At the DFT-PBEsol level, monolayer PbGeSSe adopting the SnS structure, with Ge and S located above Pb and Se (diagonal-polar structure, own optimized cell) (remark: not checked against measurements) shows an energy relative to the polar phase of 32.50 meV per 4-atom cell. According to DFT-r2SCAN, monolayer SnGeSSe adopting the SnS structure, with Ge and Se located above Sn and S (polar shift rotated to zigzag, polar-phase lattice parameters) (remark: not checked against measurements) has an energy relative to the polar phase of 441.65 meV per 4-atom cell. According to DFT-PBEsol, monolayer SnSe (SnS type) (at -2% strain along the armchair axis with the other axis held, in a form that is relaxed from a start with the two planes slid opposite ways, and the metals close together between the chalcogens, on the polar form's lattice) (remark: not checked against measurements; it has no polar well) has an energy relative to the polar phase of 354.93 meV per 4-atom cell. According to DFT (LDA), monolayer SiS (SnS type) (polar shift rotated to zigzag, polar-phase lattice parameters) (remark: not checked against measurements; the gap closes away from the polar form, so it's sensitive to the k-mesh; the gap closes, so it's sensitive to the k-mesh) has an energy relative to the polar phase of 852.22 meV per 4-atom cell. At the DFT (LDA) level, single layer PbGeTe2 of SnS type (upper: Ge and Te, lower: Pb and Te) (nonpolar reference, at the polar phase's lattice) (remark: not checked against measurements) shows an energy relative to the polar phase of 48.99 meV per 4-atom cell. According to r²SCAN+rVV10, single layer SnSiSe2 of SnS type (upper: Si and Se, lower: Sn and Se) (paraelectric phase, fully relaxed) (remark: not checked against measurements; the gap closes away from the polar form, so it's sensitive to the k-mesh) has an energy relative to the polar phase of 238.10 meV per 4-atom cell. At the DFT-PBEsol level, Janus monolayer Ge2STe of SnS type with Ge–S in the top sublayer and Ge–Te in the bottom sublayer (polar shift rotated to zigzag, polar-phase lattice parameters) (remark: not checked against measurements; the gap closes away from the polar form, so it's sensitive to the k-mesh) shows an energy relative to the polar phase of 104.71 meV per 4-atom cell.